First-principles data

compound & system & functional & remark & binding energy Eb of the carbon 1s level with respect to the vacuum level of the surface without adsorbates (calibrated to one measured line) [eV] \\
\hline
bare anatase TiO2(101) & C atom (bonded to 3 H and C; one of 3 alike) of intact adsorbed AlEt3, coverage 0.86 per nm² & r2SCAN ΔSCF on r2SCAN+rVV10 geometries & its lab check passed, but had no case like this; at best metastable, as a reacted form is lower & 289.49 \\